ordered ZnSe$_{0.5}$Te$_{0.5}$ [P3m1, trigonal], bromine substituting for tellurium (site 4 of 4), 1 in 12 by SevenNet-0 (machine-learned potential) → substitutional energy -0.47 eV
In$_7$AsSb$_6$ [I$\bar{4}$m2, tetragonal], mercury substituting for indium (site 2 of 4), 1 in 14 by HSE06 (remark: doubtful: it includes the strain energy of another functional's geometry) → substitutional energy 1.00 eV
MoSi2-type PdTi$_2$ [I4/mmm, tetragonal], manganese substituting for palladium, 1 in 9 by OFR2 (remark: doubtful: it includes the strain energy of another functional's geometry) → substitutional energy 1.09 eV
Cd$_4$Pt$_2$Ba [P4$_2$/mnm, tetragonal], lithium substituting for cadmium, 1 in 16 by r2SCAN → substitutional energy -0.08 eV
Sr2HgO2Br2 [C2/m], Zn substituting for Hg, 1 in 4 by MACE-MPA-0 (machine-learned potential) → substitutional energy -1.48 eV
Ga2TeS, Ge substituting for Ga (next to 1 Ga, 1 S and 2 Te) in a sheet, 1 in 16 by HSE06 (remark: doubtful: it includes the strain energy of another functional's geometry) → substitutional energy 1.96 eV
IrYO$_4$ [P2$_1$/c, monoclinic], phosphorus substituting for oxygen (site 1 of 4), 1 in 32 by MACE-MPA-0 (machine-learned potential) → substitutional energy 2.82 eV
Cd$_3$SbBr$_3$ [Pm, monoclinic], gallium substituting for cadmium (site 1 of 3), 1 in 12 by WC (remark: doubtful: it includes the strain energy of another functional's geometry) → substitutional energy 0.59 eV
beta-BeO, iron substituting for beryllium, 1 in 16 by PBEsol → substitutional energy 5.44 eV
Ru$_2$MnAs [Fm$\bar{3}$m, cubic], gold substituting for ruthenium, 1 in 16 by PBEsol → substitutional energy 1.94 eV
2H-WS$_2$ [P6$_3$/mmc, hexagonal], ruthenium substituting for tungsten, 1 in 8 by OFR2 (remark: doubtful: it includes the strain energy of another functional's geometry) → substitutional energy 3.00 eV
MoNbTa$_2$S$_8$ [Pmm2, orthorhombic], tellurium substituting for sulfur (next to 2 Mo and 1 Ta), 1 in 16 by r²SCAN+D3(BJ) → substitutional energy 1.11 eV
1T-PtSe$_2$ [P$\bar{3}$m1, trigonal], indium substituting for platinum, 1 in 9 by rev-vdW-DF2 → substitutional energy 0.40 eV
Al$_2$ScCNO [R$\bar{3}$m, rhombohedral], lutetium substituting for scandium (next to 6 C), 1 in 6 by r²SCAN+rVV10 (remark: doubtful: it includes the strain energy of another functional's geometry) → substitutional energy 0.43 eV
Al$_2$Ru$_3$B$_2$ [Cmmm, orthorhombic], gallium substituting for aluminum, 1 in 10 by PBEsol → substitutional energy 0.79 eV
Cu$_4$AgCa$_2$As$_3$ [C222, orthorhombic], selenium substituting for arsenic (4-fold site), 1 in 9 by r2SCAN → substitutional energy -0.12 eV